Simulation summary

| Compound | Space group | Case | Method | Remark | Result |
|---|---|---|---|---|---|
| alpha-Al$_{2}$O$_{3}$ | R$\bar{3}$c | W$_\text{i}$, total magnetization (μB): 1 for q = +3, 2 for q = +2, metastable minimum for q = +3 | HSE06 | one charge is never the lowest (negative U); the same atoms are lower as another defect | transition level ε(2+/3+) measured from the VBM 3.15 eV; transition level ε(2+/3+) measured down from the CBM 4.97 eV |
| ferroelectric orthorhombic HfO$_{2}$ | - | O$_\text{i}$, net magnetization 0 μB (q = 0), 1 μB (q = -1) | HISS | a lower electronic state was found; one charge is never the lowest (negative U); such values missed their lab check | vertical electron photoionization energy of the defect in charge state -1 6.84 eV; vertical transition energy for radiative hole capture, initial charge state -1 0.13 eV |
| anatase TiO$_{2}$ | - | Va$_\text{O}$–H$_\text{i}$ complex, charge +1, C2v symmetry, local vibrational mode: the 2nd highest of 2 | RPBE at r2SCAN's lattice | the H fills the vacancy | harmonic wavenumber for a supercell of 72 lattice sites with single-k-point sampling 1067 cm^-1 |
| F interstitial in amorphous In-Ga-Zn-O (In:Ga:Zn = 1:1:4) | - | defect charge -1, fluoride anion with one Zn–F bond of 2.12 Å and two In–F bonds of 2.20 and 2.45 Å | r2SCAN | a learned potential made the glass | harmonic wavenumber of the highest localised defect vibration (host immobilised) 337 cm^-1; Bader effective charge of that F -0.81 e |
| a-In–Ga–Zn–O with cation ratio In:Ga:Zn = 1:1:2 | - | O atom (bonded to 1 In and 3 Zn at 1.90 to 2.58 Å), undefected host, quenched structure no. 7 | r2SCAN with semicore states | such values missed their lab check; a learned potential made the glass | ¹⁷O quadrupole coupling constant (C_Q) 1.77 MHz |
| SiHCl$_{3}$ adsorbed on the CH$_{3}$-precovered, Si-terminated C54-TiSi$_{2}$(111) surface (8.8 CH$_{3}$/nm²) | - | slab cell with a surface area of 1.36 nm² | rev-vdW-DF2 | the surface itself rearranges; may include a further rebuilding of the surface | net charge of the adsorbed species by Bader analysis -0.01 e; ΔΦ (after minus before adsorption) 0.19 eV; upper end of the adsorbate's harmonic vibrational spectrum 2214 cm^-1 |
| wurtzite GaN | - | O$_\text{N}$–H$_\text{i}$ complex, total magnetization (μB): 0 for q = +2, 1 for q = +1, metastable minimum for q = +2 | HSE06 | one charge is never the lowest (negative U); the pair isn't bound at some charges | transition level ε(+/2+) measured from the VBM 2.90 eV; transition level ε(+/2+) measured down from the CBM 0.31 eV |
| the reaction CH3N(CH)CH2CH2N(CH3)CH3* → CH3N(CH3)CH2CH2NCH3* + CH* on Al-terminated Ni2Al3(10-11) | - | - | harmonic transition-state theory on RPBE//rev-vdW-DF2 | - | decadic logarithm of the forward rate coefficient in s⁻¹ at 200 °C 5.4; decadic logarithm of the forward rate coefficient in s⁻¹ at 300 °C 6.8; decadic logarithm of the forward rate coefficient in s⁻¹ at 400 °C 7.8; common logarithm of the rate constant of the back reaction in s⁻¹ per site, at 300 °C and unit coverages -9.5 |
| bare Ge(100), with buckled dimers (p(2×2)) | - | reaction AlCl3 → AlCl2* + Cl* (dissociative adsorption), 1.28 nm² cell | r2SCAN+rVV10 | the saddle may be that of another motion | ZPE correction to the activation barrier, relative to the adsorbed state -0.01 eV; zero-point energy correction to the transition-state energy relative to the separated reactants 0.02 eV |
| (111) face of bare iridium | - | ordered monolayer of the phosphonic acid C7H9O3P (R-PO(OH)2 → RPO3H* + ½ H2, R = benzyl), 2-molecule cell, 5.24 molecules/nm² | BEEF-vdW on rev-vdW-DF2 geometries | not checked against measurements | Φ$_{bare}$ 5.71 eV |
| ordered In$_{0.25}$Al$_{0.75}$As | P$\bar{4}$3m | Cl$_\text{As}$, alloy with an ordered atomic arrangement | HSE06 | - | highest stable charge state 2 e; lower end of the stable charge-state range 0.00 e |
| ferroelectric Pca2_1 Hf$_{0.5}$Zr$_{0.5}$O$_{2}$(111) film sandwiched between Ru(0001) electrodes under short-circuit conditions | - | 6 cation planes thick, ordered alloy, hcp Ru strained to fit the film, abrupt single-domain model, polarization counted from cubic fluorite, with In in place of all the outermost cations and 1/2 O removed for each outermost cation at its top interface, polarized toward the top interface | r2SCAN+rVV10 | not checked against measurements | out-of-plane electric field E$_{z}$ inside the film (negative if antiparallel to P) 6.9 MV/cm |